1. ZnInGaO4 (indium gallium zinc oxide) (space group R3m), Na incorporated on the In sublattice, ordered host, 1×10²⁰ defects per cm³ in charge state -2, excluding free-carrier scattering: HSE06 (partly with r2SCAN force constants) + T-matrix and Boltzmann transport (remark: the same calculation in r2SCAN missed its lab check on dopants that give free carriers; the defect's scattering is probably a little low; the change in the bonds probably reaches beyond the atoms calculated; the real, disordered material conducts heat much less well) c-axis lattice thermal conductivity κL at 300 K 16.0 W m⁻¹ K⁻¹
2. intermediate in the aqueous cleavage of the Si-N bond of Si(OH)3-NHSi(OH)3 (a cluster model of silicon nitride) by HF with H3PO4, 3 further explicit waters, etchant at 1 mol/L, its parts already together, associative path; at this point: adduct: ωB97M-V/SMD//B3LYP-D4 Wiberg bond index (WBI) for the Si-N bond to the departing group 0.38, intrinsic atomic orbital partial charge on the central silicon atom 1.90 e, IAO-derived partial atomic charge on the N being displaced -0.97 e, Wiberg bond index of the newly formed Si–F bond 0.47
3. aqueous conversion of [TaO(C2H4NO2)(OH)4]²⁻ (distorted octahedral, singlet, ligand bound by 1 amine N) to [TaO(C2H4NO2)(OH)4]²⁻ (octahedral, singlet, ligand bound by 1 carboxyl O), ligand, in any protonation state: glycinate: PBE0-D3(BJ)/SMD//B3LYP-D4 with no outer waters (remark: not checked against measurements) ΔG°(25 °C) -3.8 kJ mol⁻¹
4. hexagonal lanthanum oxide (space group P-3m1), Hf incorporated on the La sublattice complexed with a missing O atom, charge -3, spin 1, on the O site with 4 La at a mean 2.39 Å, about Cs symmetry, nucleus: O with 4 La at 2.35 to 2.48 Å, 5.91 Å from the atom with the most spin: r2SCAN on HSE06 geometries (remark: the ground state is unsure; in a test radical the isotropic part was over 25% off the all-electron value) a_iso(¹⁷O) -3.14 MHz, axial component of the ¹⁷O hyperfine tensor, (A∥ − A_iso)/2 -0.28 MHz
5. the reaction Si2Cl6* → SiCl2SiCl3* + Cl* on Si-terminated C54-TiSi2(111) precovered with 1.7 C6H6 per nm², 1.82 nm² cell: optB88-vdW//rev-vdW-DF2 (remark: the same calculation in rev-vdW-DF2 missed its lab check on clean surfaces' barriers) activation energy (Ea) relative to the adsorbed reactant state 0.37 eV, apparent activation energy relative to the gas-phase reactant -0.62 eV
6. non-crystalline In-Ga oxide of metal composition In:Ga = 1:1, O atom (bonded to 1 In and 2 Ga; to 1 In and 3 Ga without the defect; 2.14 Å from the defect) at an O vacancy holding two H (charge +2; as one H on metal and a hydroxyl; the missing O was bonded to 2 In and 2 Ga; nearest metals Ga at 2.0 Å, In at 2.3 Å, Ga at 2.3 Å, In at 3.0 Å and In at 3.3 Å): r2SCAN (remark: such values missed their lab check; a learned potential made the glass) ¹⁷O QCC (C_Q) 4.13 MHz, quadrupolar asymmetry 0.49
7. clean monoclinic ZrO2(001), ordered monolayer of the carboxylic acid C11H5F17O2 (R-COOH → RCOO* + H*, R = 1H,1H,2H,2H-perfluorodecyl, H* on a surface anion): rev-vdW-DF2 (remark: not checked against measurements; the surface may rebuild to a lower form; a small difference, which magnifies errors; at one density or more, includes a rearrangement of the surface) ΔE_rxn per additional molecule for a coverage change from 1.86 to 2.48 nm⁻² (exothermic if negative) -2.9 eV, ΔE_rxn per additional molecule for a coverage change from 2.48 to 3.73 nm⁻² (exothermic if negative) -2.5 eV
8. gaseous MoH4, name: molybdenum tetrahydride: binary-encounter-Bethe (BEB) theory on G0W0 levels//ωB97X-D3(BJ) (remark: not checked against measurements) σ_ion (total, electron impact, 70 eV) 7.72 Å², σ_ion (total, electron impact, 100 eV) 7.33 Å², σ_ion (total, electron impact, 200 eV) 5.67 Å², σ_ion (total, electron impact, 500 eV) 3.27 Å², σ_ion (total, electron impact, 1000 eV) 1.97 Å²
9. reaction of SiH2I2 with SiHCl3 to form SiHI2SiCl3 and H2 in the gas phase: PW6B95-D3(BJ)//ωB97X-D3(BJ) (remark: not checked against measurements) ΔHr(T = 298 K) -1.0 kJ mol⁻¹
10. thermal atomic layer deposition of rhodium on Rh(211) from RhCp(cod) followed by O2 and then H2, doses: 10 Pa for 2 s then 100 Pa for 10 s then 100 Pa for 10 s, with 5 s purges, cod: 1,5-cyclooctadiene: a mean-field microkinetic model on r2SCAN+rVV10//rev-vdW-DF2 (worse than guessing on published processes) (remark: this model missed its lab check; every site acts as a step edge in the model; the precursor already loosens a ligand as it lands; the model has no sink for the precursor's carbon, so any that stays limits growth; saturation is unsure, as dense layers rebuild the surface; the slab's lower magnetic state isn't used; no growth of Rh, with solid C favoured; that may be false, as this functional puts deposition too far uphill) net Rh growth per cycle at 100 °C 0.00 atoms/nm²
11. corundum (alumina), interstitial Ni atom, charge -1, spin 1/2, about C1 symmetry, nucleus: O with 4 Al at 1.81 to 2.01 Å and 1 Ni at 2.22 Å, 2.22 Å from the atom with the most spin: DD-PBE0 on HSE06 geometries (remark: this charge is never the stable one) a_iso(¹⁷O) -215 MHz, axial component of the ¹⁷O hyperfine tensor, (A∥ − A_iso)/2 -11.3 MHz, eQV_zz/h at the ¹⁷O nucleus 1.27 MHz, net unpaired spin inside the atomic Voronoi polyhedron 0.092 electrons
12. amorphous 3:2:1 indium-gallium-zinc oxide, O atom (bonded to 1 In, 1 Ga and 1 Zn; 3.21 Å from the defect) at an O vacancy holding two H (charge +2; as one H on metal and a hydroxyl; the missing O was bonded to 2 In and 2 Ga; nearest metals Ga at 1.7 Å, In at 2.3 Å, In at 2.4 Å, Ga at 2.6 Å and In at 3.5 Å): HSE06 on r2SCAN geometries (remark: such values missed their lab check; a learned potential made the glass) ¹⁷O QCC (C_Q) 4.52 MHz
13. a-SiO2 with F coverage of 4.1 nm⁻², C atom (bonded to 2 N, and to Si of the surface) of intact adsorbed 1,3-dimethylimidazol-2-ylidene, θ = 0.69 nm⁻²: r2SCAN on r2SCAN+rVV10 geometries (remark: one small patch, and a learned potential made the glass; the surface is metastable, as it has a lower form) Bader effective charge of carbon in the ground state 0.61 e, Bader atomic charge q(C) in the core-hole final state, hole charge counted -0.22 e, increase in the adsorbate's Bader electron population with the core hole (an overestimate of the charge transfer) 0.18
14. reaction Ir(CH2CHCHCH2)(Cp)* + O* → Ir(CH2CHCHCH2)* + cyclo[CH(O)CHCHCHCH]* on Ir(100): harmonic transition-state theory on rev-vdW-DF2 (remark: this method missed its lab check on barriers; the path may rise further; only an estimate, as no saddle converged) log10 of the forward rate constant in s⁻¹ at 200 °C, per site at unit coverages 9.0, log10 of the forward rate constant in s⁻¹ at 300 °C, per site at unit coverages 9.5, log10 of the forward rate constant in s⁻¹ at 400 °C, per site at unit coverages 9.9, log10 of the site-normalized backward rate constant in s⁻¹ at unit coverages, 300 °C -19.9
15. vacancy on the O sublattice at the 180° ferroelectric domain wall on (010) in polar orthorhombic (Pca2₁) HfO2, with the tetragonal pattern kept and the polar layers in register, at -1% biaxial strain across the polar axis, charge 0, defect at (0.25, 0.25, 0.25) of the non-polar parent's cell, 4-fold O site, one defect per 53 Å² of wall: LDA on r2SCAN+rVV10 geometries (remark: not checked against measurements) defect binding energy at the domain wall, where positive values favor binding -0.002 eV, magnitude of the defect energy difference between the two domains 0.000 eV
16. RuSi (space group Pm-3m), Sc migration by the vacancy mechanism, on Ru's site, paired with a vacancy of Ru, rich limits set by the pure elements or spontaneous vacancies, ignoring other compounds: PBEsol on r2SCAN geometries (remark: the same calculation in r2SCAN missed its lab check; may not be converged with the cell's size; an upper bound; diffusion in real samples may be far faster) activation energy of diffusion with equilibrium vacancies, Ru-rich 4.88 eV, activation energy of diffusion with equilibrium vacancies, Si-rich 3.96 eV
17. 4H-silicon carbide, N incorporated on the C sublattice complexed with O incorporated on the C sublattice, hexagonal and quasi-cubic C sites, net spin 0 μB at charge +1 and 1 μB at charge 0, metastable configuration at charge +1: HISS (remark: one charge is never the lowest (negative U); other motions may carry the capture; one vibration describes it poorly; from an extrapolated curve; such barriers missed their lab check, and real ones can be far lower) Eb (Marcus), hole capture, q = 0 1.05 eV
18. gas-phase activation of SiH2Cl2 by Rh(Me-amd)(CO) to give the oxidative addition product RhH(Me-amd)(SiHCl2)(CO), Me-amd: N,N'-dimethylacetamidinate: ωB97X-D3(BJ) ΔrS(298 K, 1 bar) -190.0 J/(mol K), change in zero-point energy on reaction 4.9 kJ mol⁻¹
19. β-silicon nitride, Al incorporated on the Si sublattice complexed with a missing N atom, N site in a shell of 3 Si, mean radius 1.74 Å, charge states -1 and -2 with net moments of 1 μB and 0 μB respectively: HSE06 (remark: the pair isn't bound at some charges) (1-/2-) thermodynamic transition level above the valence band edge 3.88 eV, (1-/2-) thermodynamic transition level below the conduction band edge 1.88 eV
20. oxygen vacancy (V_O) close to the interface between amorphous ZrO2 and amorphous SiO2, layer: amorphous ZrO2, distance from interface 2: 0.6 Å, bonded atoms: 1 Si + 2 Zr: HSE06 (remark: one site in one model; a metastable level; a nearby site is lower; a lower state of another sort isn't counted; includes a wider rearrangement of the stack; this method missed its lab check; includes rebonding) charge transition level above the a-ZrO2 VBM for +1 → 0, at the fixed geometry of the initial charge state 4.60 eV, E_rel (q: +1 → 0, after the vertical transition) 2.03 eV, charge transition level above the a-ZrO2 VBM for 0 → +1, at the fixed geometry of the initial charge state 0.96 eV, E_rel (q: 0 → +1, after the vertical transition) 1.61 eV, total mass-weighted displacement, +1/0 26.2 amu^½ Å
21. clean (110) surface of molybdenum, band of the Si-Cl stretch of Cl bonded to Si (mixed with the Mo-Si stretch of Si bonded to three Cl and Mo; one mode per cell) at the reacting site after the step SiCl4 → SiCl3* + Cl*, 1.1 nm² per periodic cell: r2SCAN+rVV10 (remark: the product may have lower forms) average length of the stretching bonds 2.063 Å, Cartesian interatomic force constant along the bond 13.7 eV/Å², weight of the assigned motion in the band 77 %
22. gaseous CuCp(N2), name: (cyclopentadienyl)(dinitrogen)copper: binary-encounter-Bethe (BEB) theory on G0W0 levels//ωB97X-D3(BJ) (remark: not checked against measurements) σ_ion (total, electron impact, 8 eV) 0.0818 Å², σ_ion (total, electron impact, 10 eV) 0.695 Å², σ_ion (total, electron impact, 12 eV) 1.50 Å², σ_ion (total, electron impact, 15 eV) 3.24 Å², σ_ion (total, electron impact, 20 eV) 6.59 Å², σ_ion (total, electron impact, 30 eV) 12.1 Å²
23. amorphous 5:1:3 indium-gallium-zinc oxide, O atom (bonded to 3 In and 1 Zn; 3.56 Å from the defect) at interstitial H (charge -1; as H on metal; nearest metals In at 2.0 Å, In at 2.0 Å, Zn at 2.6 Å, Zn at 3.0 Å and Ga at 3.2 Å): r2SCAN (remark: such values missed their lab check; a learned potential made the glass; usually not the lowest form at this charge) ¹⁷O QCC (C_Q) 2.33 MHz, quadrupolar asymmetry 0.73
24. V_Ga–H complex near the a-HfO2/a-InGaZnO4 interface, within non-crystalline InGaZnO4, 1.0 Å from interface no. 1: r2SCAN (remark: one site in one model; includes a wider rearrangement of the stack; an unsure charge correction; a broken-symmetry spin state; not checked against measurements) hydrogen binding energy with respect to interstitial H 5.8 Å into amorphous InGaZnO4 (positive = bound), Fermi level at the valence-band maximum of amorphous InGaZnO4 -0.12 eV
25. GaN (gallium nitride), B incorporated on the Ga sublattice complexed with Li incorporated on the Ga sublattice, charge -1, C1 symmetry, local vibrational mode: the 3rd highest of 9, mostly of atoms other than the defect's B and Li, in a phonon gap: r2SCAN (remark: its lab check passed, but had no case like this) harmonic vibrational frequency 501 1/cm, harmonic wavenumber ν̃ of the ⁶Li-labeled defect (⁶Li replacing ⁷Li) 502 1/cm
26. B and Y co-doped wurtzite AlN (4.17% and 4.17% of cation sites, respectively), zero pressure, single Al44B2Y2N48 SQS realization, uniform (no nucleation or domain walls) switching through the layered hexagonal structure: r2SCAN Ps along c (ΔP/2) 133.9 μC/cm²
27. shorted FeCAP made of (001)-oriented Pca21 Hf0.5Zr0.5O2 and (100)-oriented, oxygen-terminated RuO2 electrodes, 8 cation planes thick, ordered alloy, rutile RuO2 strained to fit the film, abrupt single-domain model, polarization counted from cubic fluorite, with 1/2 O removed and 1/2 N added for each outermost cation at its top interface, polarized toward the top interface, at the interface that the polarization points away from: r2SCAN+rVV10 (remark: not checked against measurements; an electrode reconstructed; the film became distorted at an interface; the film reconstructed here) distance between the film's outermost cation plane and the first electrode plane 1.69 Å, out-of-plane buckling of the electrode's atomic layer adjacent to the film 0.39 Å, area-normalized Bader charge of the adjacent half-electrode -0.96 e/nm², average Bader charge of the film's outermost O atoms -1.07 e, furthest extent of the film's oxygen beyond its last cation layer towards the electrode 1.49 Å
28. paraguanajuatite (bismuth selenide), Hf incorporated on the Bi sublattice: HSE06 nearest-neighbour distance dNN of Hf (neighbour: Se), charge +1 2.67 Å, off-centre displacement of the Hf atom at charge +1 0.20 Å
29. CoSi2 (cobalt disilicide) (space group Fm-3m), iridium atoms randomly occupying cobalt lattice sites, 12.1 defects per 100 lattice sites, i.e. 36% of the Co sublattice: PBEsol (remark: a cell changed shape, which a film might not allow) density of states at the Fermi level 0.31 states/(eV atom)
30. non-crystalline Ga-Zn oxide of metal composition Ga:Zn = 2:1, Ga atom (bonded to 4 O at 1.83 to 1.90 Å) (the 2nd highest in coupling of 3 such), sample 6, generated by quenching, no defect introduced: HSE06 on r2SCAN geometries (remark: such values missed their lab check; a learned potential made the glass) NQCC C_Q for Ga-71 12.8 MHz
31. shorted capacitor of tetragonal (P4mm) BaTiO3 (001) on SrO-ended SrRuO3(001) and under Au(001), N = 17 cation planes, TiO2 termination, cubic-perovskite SrRuO3 and fcc Au strained into registry with the film, abrupt monodomain model, down-polarized: PBEsol on r2SCAN+rVV10 geometries (remark: not checked against measurements; sensitive to the k-mesh; a band edge is near the Fermi level in r2SCAN+rVV10, so carriers may spill into the film) out-of-plane electric field in the film (negative when opposite to the polarization) -0.3 MV/cm
32. bilayer of a-Al2O3 on top of a-InGa3Zn2O8, O atom (bonded to 1 O at 1.45 Å, 1 Ga at 1.97 Å and 1 In at 2.23 Å; 3.3 Å from the defect's centre; 3.2 Å into the amorphous InGa3Zn2O8 from the interface) at a Ga vacancy with added H (charge 0; 1.5 Å into the amorphous InGa3Zn2O8 from the interface) in a stack: HSE06 (remark: one small model of the interface; includes a wider rearrangement of the stack; atoms move off their sites) net charge on O from ground-state IAO population analysis -0.44 e